{"formula": "C", "sg": "Fd3̄m, no. 227", "case": "N on a lattice site paired with Ge on a lattice site, charge -1, Cs symmetry", "xc": "HSE06 at r²SCAN's lattice", "average distance between the defect N atom and 2 neighboring C atoms [Å]": 1.374}